Crystal	Symmetry	Case	Method	Remark	Result	lab value
CrWSr<sub>2</sub>O<sub>6</sub>	P4/mmm	-	SCAN	-	density of states within about 0.4 eV of the Fermi level 0.149 states/eV per atom; spin polarisation near the Fermi level -58.65 %; largest spin moment on one atom 2.662 μB	-
ordered Si<sub>1.5</sub>Ge<sub>0.5</sub>C	I-4m2	-	SevenNet-l3i5 (machine-learned potential)	doubtful: it relaxed to a cell whose proportions differ from the given one's by over 8%; without LO-TO splitting	top optical phonon 779 cm-1	-
(11-20)-oriented SnPdAg<sub>2</sub> surface	P3m1	4.6 Å film	PET-OMAD-S (machine-learned potential)	-	surface energy 0.9 J/m2	-
ordered AlAs<sub>0.5</sub>P<sub>0.5</sub>	P-4m2	neutral aluminum antisite on the arsenic site, 32-atom cell	r2SCAN	-	net spin moment of the cell 2 μB; largest spin moment on one atom 0.181 μB	-
BaSrCeSnO6	Pmmm	-	PBEsol	doubtful: the cell and its end members may not have kept one structure	energy of mixing from Ba2CeSnO6 and Sr2CeSnO6 in the P4/mmm structure 0.597 meV/atom	-
gold (Au)	-	(111) slab, 18.8 Å film	PBEsol	-	mean distance to the nearest neighbour 2.883 Å; distance between the film's outermost nuclei 16.55 Å; shortest distance between two atoms 2.880 Å	-
platinum digermanide (PtGe<sub>2</sub>)	Pnnm	(010) slab, 12.4 Å film	PBEsol	-	work function 4.6 eV	-
ordered Si<sub>0.5</sub>Ge<sub>2.5</sub>N<sub>4</sub>	R-3m	-	PET-OMAD-S (machine-learned potential)	-	shear modulus (Hill average) 184.7 GPa; Young's modulus (Hill average) 441.0 GPa; highest zone-centre vibration of the computed cell 848.0 cm⁻¹; energy of mixing from Si3N4 and Ge3N4 in the Fd-3m structure -0.557 meV/atom; Poisson's ratio (Hill average) 0.194; Vickers hardness (empirical estimate) 27.89 GPa	-
HfO2	P42/nmc	(100) surface, 7.1 Å film	HSE06@PBE	-	theoretical band gap 5.4 eV	bulk HfO2 (phase not stated): band gap 5.8 eV (approximate)
low cristobalite (silica)	-	neutral interstitial oxygen, 24-atom cell	PBE	-	theoretical widest gap near the Fermi level 4.588 eV; theoretical gap between filled and empty levels 4.588 eV	undoped SiO2 (quartz, P3121): band gap 9.0 eV (approximate)
YScAl4N6	Cm	-	PBEsol	-	lattice constant a 5.707 Å; lattice constant b 9.966 Å; lattice constant c 5.042 Å	-
(010)-oriented SnSi<sub>2</sub>Ge<sub>3</sub> surface	Imm2	12.3 Å film, hydrogen-capped	HSE06@PBE	-	electron affinity 3.3 eV	-